DFT results

We ran PBEsol+D3 on Sn substituting for Sb in In3As2Sb (P3m1) (1 in 4) (remark: doubtful: the moment doesn't fit the electron count, so bands are partly filled on this k-mesh) and found that its M_tot per cell is 0.626 μB and its maximum local spin moment is 0.076 μB.

When orthorhombic Sr2AuC(001) surface (Cmcm) (film thickness 7.5 Å) is calculated with GGA-PBE, the γ_surf is 0.64 J/m^2.

When monoclinic Ta3CN2(010) surface (Cm) (film thickness 4.4 Å) is calculated with GGA-PBEsol, the near-Fermi-level density of states (DOS, window half-width ≈ 0.2 eV) is 0.826 states/eV per atom.

We ran GGA-PBEsol on orthorhombic HfZrTiN3(010) surface (Imm2) (film thickness 4.4 Å) and found that its work function is 2.74 eV.